tetragonal NiPt4Fe5 (No. 123), -0.75% uniaxial deformation along [001] | PBEsol+DMFT | maximum long-time d-shell magnetic moment in the paramagnetic phase: 2.502 Bohr magnetons | largest instantaneous d-shell magnetic moment: 2.761 Bohr magnetons
tetragonal CdPt2Fe (No. 123) | PBEsol+DMFT | maximum long-time d-shell magnetic moment in the paramagnetic phase: 2.751 Bohr magnetons | largest instantaneous d-shell magnetic moment: 2.927 Bohr magnetons